| compound | symmetry | case | theory | remark | result |
|---|---|---|---|---|---|
| WMoTe4 | Pmma | - | rev-vdW-DF2 | - | volume 25 Å³/atom |
| RuCuAl₄ | P4/mmm, tetragonal | V_Ru×, vs. pure elements, 24 atoms/cell | optB88-vdW | doubtful: it includes the strain energy of another functional's geometry | formation energy 2.3 eV |
| HfSi3O8 | P2 | neutral Si vacancy (site 3 of 3), 24-atom cell | DFT-PBE | - | net spin moment of the cell 3.999 μB; largest spin moment on one atom 0.440 μB |
| (112̄0)-oriented AlB2-type CaGa₂ surface | P6/mmm, hexagonal | 4.3 Å slab | DFT-PBEsol | - | density of states within about 0.2 eV of the Fermi level 0.800 states/eV per atom |